First-principles data

Compound  Symmetry  Case  Functional  Cl LVM energy (lowest of 3 modes, fixed host) [meV]  ħω_2 of Cl in the frozen host (ω$_1$ ≤ ω$_2$ ≤ ω$_3$) [meV]  Highest Cl vibrational frequency ħω in the rigid-lattice approximation [meV]
Ti2N  P42/mnm  interstitial Cl, most stable site, Cl takes a site of N and pushes that atom out, Cl next to 6 Ti, host N displaced off the lattice sites  r2SCAN meta-GGA  44  49  52